Computed values

Crystal & Case & Method & Remark & Result \\
\hline
interstitial H near the interface of SiO2 on Si0.75Ge0.25(110) strained to Si & 2.2 Å into the Si0.75Ge0.25 from interface 1, bonded to 2 Si at charge +1, bonded to 1 Si at charge -1 & HSE & one site in one model & net spin moment (charge state -1) 0.00 μB; length of the H atom's shortest bond, to Si (charge state -1) 1.500 Å; intrinsic atomic orbital (IAO) charge of the H atom (charge state -1) -0.10 e \\
a Ga vacancy near the interface of Si3N4 on the polar faces of Al0.25Ga0.75N & 3.2 Å into the Al0.25Ga0.75N from interface 1, the metal face, (0001), of Al0.25Ga0.75N against Si3N4, at a site bonded to 4 N & HSE & one site in one model; the defect moves or rebonds away from this site & net spin moment (charge state +3) 0.00 μB; shortest distance across the vacancy, N-N (charge state +3) 1.25 Å \\
near-interface Si vacancy at nitrided SiO2 on the polar faces of 4H-SiC & 6.4 Å into the 4H-SiC from interface 2, the C face, (000-1), of 4H-SiC against nitrided SiO2, at a site bonded to 4 C & HSE & one site in one model & net spin moment (charge state -3) 1 μB; shortest distance across the vacancy, C-C (charge state -3) 3.35 Å; largest Hirshfeld spin of one atom, on C (charge state -3) 0.55 μB \\
V_Si–H complex near the a-SiO2/a-InGaZnO4 interface & 1.8 angstroms inside the SiO2 (amorphous) from interface 1 & HSE & one site in one model; the passivant doesn't stay bonded at the defect; its depth differs with its charge & net spin moment (charge state +3) 2 μB; length of the H atom's shortest bond, to O (charge state +3) 0.995 Å; intrinsic atomic orbital (IAO) charge of the H atom (charge state +3) 0.36 e; largest Hirshfeld spin of one atom, on O (charge state +3) 1.00 μB \\
an O vacancy with added N near the interface of amorphous HfO2 on amorphous In2O3 & 6.5 Å into the amorphous In2O3 from interface 1 & HSE & one site in one model; the defect moves or rebonds away from this site; its depth differs with its charge & net spin moment (charge state +5) 0.00 μB; length of the N atom's shortest bond, to O (charge state +5) 1.223 Å; intrinsic atomic orbital (IAO) charge of the N atom (charge state +5) 0.37 e \\
In interstitial near the amorphous Al2O3/amorphous InGa3Zn2O8 interface & d = 4.9 Å from interface 2 into a-Al2O3, bonding: 5 O (q = +3), 2 O (q = +1) & HSE & one site in one model; the defect moves or rebonds away from this site & net spin moment (charge state +3) 0.00 μB; length of the In atom's shortest bond, to O (charge state +3) 2.039 Å; intrinsic atomic orbital (IAO) charge of the In atom (charge state +3) 1.38 e \\
O interstitial near the amorphous Al2O3/amorphous InGaZn4O7 interface & within amorphous Al2O3, 0.1 Å off interface 1, attached to 2 O in charge state q = +2, to 2 Al and 3 Zn in charge state q = -2 & HSE & one site in one model; the defect moves or rebonds away from this site & net spin moment (charge state -1) 1 μB; length of the O atom's shortest bond, to Al (charge state -1) 1.881 Å; intrinsic atomic orbital (IAO) charge of the O atom (charge state -1) -0.91 e; largest Hirshfeld spin of one atom, on O (charge state -1) 0.47 μB \\
Ge dangling bond (backed by two Si and one Ge) with N in place of the Ge near the interface of SiO2 on relaxed Si0.5Ge0.5(001) & Si0.5Ge0.5 side of interface 1, d = 0.9 Å & HSE & one site in one model & net spin moment (charge state -2) 0.00 μB; length of the N atom's shortest bond, to Si (charge state -2) 1.633 Å; intrinsic atomic orbital (IAO) charge of the N atom (charge state -2) -1.15 e \\
N on O's site near the interface of amorphous Al2O3 on amorphous InGaZnO4 & 0.6 Å into the amorphous InGaZnO4 from interface 2, at a site bonded to 1 Al + 1 Ga + 1 In & HSE & one site in one model & net spin moment (charge state +1) 0.00 μB; length of the N atom's shortest bond, to O (charge state +1) 1.545 Å; intrinsic atomic orbital (IAO) charge of the N atom (charge state +1) -0.60 e \\
interstitial H near the interfaces of the ZrO2/SiO2 stack on Si(001) & 0.7 Å into the amorphous SiO2 from interface 1, the upper (001) face of Si against SiO2, bonded to 2 Si at charge +1, bonded to 1 Zr at charge -1 & HSE & one site in one model; its depth differs with its charge & net spin moment (charge state -1) 0.00 μB; length of the H atom's shortest bond, to Zr (charge state -1) 1.834 Å; intrinsic atomic orbital (IAO) charge of the H atom (charge state -1) -0.27 e \\
an O vacancy near the interface of orthorhombic Hf0.5Zr0.5O2(100) on amorphous Al2O3 & 1.0 Å into the amorphous Al2O3 from interface 2, at a site bonded to 2 Al + 1 Zr & HSE & one site in one model & net spin moment (charge state +1) 1 μB; shortest distance across the vacancy, Al-Al (charge state +1) 3.19 Å; largest Hirshfeld spin of one atom, on Al (charge state +1) 0.37 μB \\
interstitial O near the interface of Si2N2O on Si(001) & 4.4 Å into the amorphous Si2N2O from interface 1, bonded to 2 Si at charge 0, bonded to 3 Si at charge -2 & HSE & one site in one model & net spin moment (charge state -2) 0.00 μB; length of the O atom's shortest bond, to Si (charge state -2) 1.647 Å; intrinsic atomic orbital (IAO) charge of the O atom (charge state -2) -0.85 e \\
V_O–2H complex near the interface of m-HfO2(001) on a-SiO2 & 2.0 angstroms inside the SiO2 (amorphous) from interface 1 & HSE & one site in one model & net spin moment (charge state +2) 0.00 μB \\
one NO molecule on free-standing nanoporous graphene (one C6 ring removed, 6 pore-edge C atoms replaced by O) & in its physisorption well on the way out & HSE06-D3(BJ) on r2SCAN+rVV10 geometries & - & net spin moment 1 μB \\
near-interfacial V_O defect with one N atom added, a-Al2O3 on a-In3GaZn2O8 & 2.6 angstroms inside the In3GaZn2O8 (amorphous) from interface 1 & HSE & one site in one model; the defect moves or rebonds away from this site & net spin moment (charge state +4) 1 μB; length of the N atom's shortest bond, to O (charge state +4) 1.320 Å; intrinsic atomic orbital (IAO) charge of the N atom (charge state +4) 0.11 e; largest Hirshfeld spin of one atom, on N (charge state +4) 0.46 μB \\
one H atom on free-standing monolayer h-BN with a 21.8° tilt boundary of pentagons and heptagons, with B-B bonds & the relaxed defect's two sides differ, and one is called the upper, at the transition state for passing through & rev-vdW-DF2 on r2SCAN+rVV10 geometries & - & net spin moment 1 μB \\